First-principles data

- Y5Zr3N8 (R-3m): DFT-r2SCAN magnetization M 0.00 Bohr magnetons per atom
- niobium aluminum carbide Nb$_{5}$Al$_{2}$C$_{3}$ (No. 166): DFT-r2SCAN magnetization M 0.00 Bohr magnetons per atom
- intermetallic Dy$_{2}$Rh$_{3}$In (No. 164): DFT-r2SCAN (remark: 4f moments left out) magnetization M 0.00 Bohr magnetons per atom
- bismuth palladium selenide BiPdSe (No. 216): r2SCAN+rVV10 magnetization M 0.00 Bohr magnetons per atom
- AgVTeO$_{6}$ (No. 163): r2SCAN+U magnetization M 0.00 Bohr magnetons per atom
- ordered Mg$_{0.25}$Hg$_{0.75}$Se (No. 215): DFT-r2SCAN magnetization M 0.00 Bohr magnetons per atom
- AgScSe2 (P3m1): DFT-r2SCAN magnetization M 0.00 Bohr magnetons per atom
- intermetallic YNi$_{3}$ZnAl (No. 189): DFT-r2SCAN magnetization M 0.00 Bohr magnetons per atom
- intermetallic Sr$_{2}$SnBi$_{2}$ (No. 127): r2SCAN+rVV10 magnetization M 0.00 Bohr magnetons per atom
- potassium beryllium phosphide K$_{4}$BeP$_{2}$ (No. 166): DFT-r2SCAN magnetization M 0.00 Bohr magnetons per atom
- BGGSe (BaGa$_{2}$GeSe$_{6}$) (No. 1): DFT-r2SCAN magnetization M 0.00 Bohr magnetons per atom
- fresnoite (Ba$_{2}$TiSi$_{2}$O$_{8}$): r2SCAN+U magnetization M 0.00 Bohr magnetons per atom
- ordered Ga$_{0.75}$Al$_{0.25}$N (No. 6): r2SCAN+rVV10 magnetization M 0.00 Bohr magnetons per atom
- intermetallic ScAgAl$_{2}$ (No. 123): DFT-r2SCAN magnetization M 0.00 Bohr magnetons per atom
- scandium germanide Sc$_{3}$Ge$_{4}$ (No. 63): DFT-PBEsol magnetization M 0.00 Bohr magnetons per atom
- AlGeTe$_{3}$ (No. 162): r2SCAN+D4 magnetization M 0.00 Bohr magnetons per atom